Simulation summary

RhSrO4 (space group C2/c, monoclinic)
functional: MACE-MPA-0 (machine-learned potential)
compression modulus: 64 GPa